We ran DFT (PBEsol) on the (100) face of MgAg₃ (I4/mmm, #139) (10.2 Å film) and found that its surface energy is 1.1 J/m2.
We ran DFT (LDA) on the (112̄0) face of PtCuAl₃ (P3m1, #156) (8.5 Å film) (remark: doubtful: it includes the strain energy of another functional's geometry) and found that its surface energy is 1.6 J/m2.
When the (112̄0) face of CuPt-ordered InAlP₂ (R3m, #160) (4.0 Å film) is calculated with PET-MAD-S 1.6+D3(BJ) (machine-learned potential), the surface energy is 0.8 J/m2.
We ran PET-OMAD-S (machine-learned potential) on the (010) face of PdSeS (P2₁/c, #14) (5.8 Å film) and found that its surface energy is 0.5 J/m2.
We ran DFT (PBEsol) on the (110) face of L10 AuCu (16.0 Å film) and found that its surface energy is 1.4 J/m2.
We ran SevenNet-0 (machine-learned potential) on the (112̄0) face of ferroelectric LiNbO₃ (7.8 Å film) and found that its surface energy is 0.9 J/m2.
When the (112̄0) face of Al₂CS (P3m1, #156) (6.9 Å film) is calculated with MACE-MPA-0+D3(BJ) (machine-learned potential), the surface energy is 1.4 J/m2.
When the (010) face of Cs₂AuCuO₂ (C2/m, #12) (8.7 Å film) is calculated with MACE-MPA-0 (machine-learned potential), the surface energy is 0.2 J/m2.
We ran PBE+D3(BJ) on the (101̄0) face of wurtzite InN (12.3 Å film) (remark: doubtful: it includes the strain energy of another functional's geometry) and found that its surface energy is 1.5 J/m2.
When the (010) face of Ga₂AlPAs₂ (Imm2, #44) (18.0 Å film) is calculated with DFT (LDA) (remark: doubtful: it includes the strain energy of another functional's geometry), the surface energy is 0.8 J/m2.
When the (112̄0) face of PbCdSTe (R3m, #160) (6.4 Å film) is calculated with DFT (PBE), the surface energy is 0.1 J/m2.
When the (100) face of Al₅P₄As (Imm2, #44) (7.8 Å film) is calculated with PET-OMAD-S (machine-learned potential), the surface energy is 1.0 J/m2.
We ran PET-OMAD-S (machine-learned potential) on the (101̄0) face of InAlO₃ (P6₃/mmc, #194) (8.5 Å film) and found that its surface energy is 1.1 J/m2.
We ran optB88-vdW on the (001) surface of rock-salt ZrN (Fm-3m) (11.5 Å film) (remark: doubtful: it includes the strain energy of another functional's geometry) and found that its surface energy is 1.7 J/m2.
We ran rSCAN on the (112̄0) face of B₂AsSb (R3m, #160) (7.1 Å film) (remark: doubtful: it includes the strain energy of another functional's geometry) and found that its surface energy is 1.3 J/m2.
We ran DFT (PBE) on the (101) face of rutile MgF₂ (P4₂/mnm, #136) (10.3 Å film) and found that its surface energy is 0.7 J/m2.
We ran PET-OMAD-S (machine-learned potential) on the (111) face of L12 Mg₃Sn (10.3 Å film) and found that its surface energy is 0.6 J/m2.
When the (111) face of L12 Ag₃In (7.2 Å film) is calculated with DFT (PBE) (remark: doubtful: it includes the strain energy of another functional's geometry), the surface energy is 0.5 J/m2.
When the (101̄0) face of merenskyite (PdTe₂) (7.0 Å film) is calculated with DFT (PBEsol), the surface energy is 0.5 J/m2.
When the (001) face of MnFe₆ (C2/m, #12) (21.6 Å film) is calculated with DFT (PBEsol) (remark: doubtful), the surface energy is 3.8 J/m2.
We ran WC on the (11-20) surface of TaW2MoN4 (P3m1) (7.2 Å film) (remark: doubtful: it includes the strain energy of another functional's geometry) and found that its surface energy is 2.9 J/m2.
We ran PET-OMat-S+D3(BJ) (machine-learned potential) on the (100) face of In₄AlAs₅ (I4̄m2, #119) (4.3 Å film) and found that its surface energy is 0.6 J/m2.
We ran RPBE on the (112̄0) face of CoPdNi (P3m1, #156) (6.5 Å film) (remark: doubtful: it includes the strain energy of another functional's geometry) and found that its surface energy is 1.7 J/m2.
We ran DFT (PBEsol) on the (100) face of RuCoGeSi (P2₁, #4) (9.2 Å film) and found that its surface energy is 2.2 J/m2.
We ran PET-OMat-S (machine-learned potential) on the (110) face of zinc blende InSb (6.9 Å film) and found that its surface energy is 0.4 J/m2.
When the (100) face of ZrTiO₄ (Pmma, #51) (7.8 Å film) is calculated with DFT (PBEsol), the surface energy is 0.8 J/m2.
When the (001) face of Ru (Fm3̄m, #225) (16.9 Å film) is calculated with PET-OMat-S (machine-learned potential), the surface energy is 3.0 J/m2.
When the (100) face of Fe₄Co (C2/m, #12) (6.9 Å film) is calculated with DFT (r2SCAN) (remark: doubtful: it includes the strain energy of another functional's geometry), the surface energy is 3.4 J/m2.
We ran DFT (PBE) on the (100) surface of GaPSe4 (I-4) (9.0 Å film) and found that its surface energy is 0.3 J/m2.
We ran MACE-MPA-0 (machine-learned potential) on the (0001) face of Pt₂Si₃ (P6₃/mmc, #194) (18.1 Å film) and found that its surface energy is 1.3 J/m2.
When the (100) surface of NaAlSi (P4/nmm) (10.2 Å film) is calculated with DFT (r2SCAN) (remark: doubtful: it includes the strain energy of another functional's geometry), the surface energy is 0.7 J/m2.
When the (101̄0) face of NiFe (R3̄m, #166) (3.6 Å film) is calculated with EAM (force field), the surface energy is 1.8 J/m2.